| Crystal | Space group | Case | Method | Result | experiment |
|---|---|---|---|---|---|
| RuZnO4 | P2/c | - | r²SCAN | density 6.01 g/cm³; energy above competing phases 45 meV/atom; cohesive energy 4.31 eV/atom | - |
| Bi7RuNi8Y8 | F-43m | - | r²SCAN | net moment 0.0 μB per atom | - |
| InAc2Te | R-3m | - | r2SCAN+rVV10 | bulk modulus 46 GPa | - |
| La4Ga2Sn5 | P2/m | - | r²SCAN | bulk modulus 61 GPa | - |
| Co2Gd3Ge7 | Cmmm | - | r²SCAN | calculated band gap 0.0 eV | - |
| GdTe3 | Cmcm | - | optB88-vdW | calculated band gap 0.0 eV | - |
| ordered Mg0.25Cd0.75Te | Amm2 | Bi on the Te site (Bi_Te) | the study of a defect (r2SCAN+rVV10, against HSE06's band edges, with one trapped carrier's self-interaction removed) | defect's formation energy in mid-gap, under the growth that favours it 0.97 eV | - |
| In2SnTe | R3m | - | r2SCAN+rVV10 | volume 36 Å³ per atom | - |
| perovskite InBiO3 | Pna21 | - | DD-RSH-CAM with spin-orbit coupling | calculated band gap 4.4 eV | - |
| NiPSe3 | C2/m | - | HSE | calculated least direct gap 2.42 eV | optical gap 1.2 eV |
| HgAuK2 | P21/m | - | r²SCAN | volume 35 Å³ per atom | - |
| Hf3Ca2O8 | C2/m | - | r²SCAN | shear modulus 55 GPa; Young's modulus 144 GPa | - |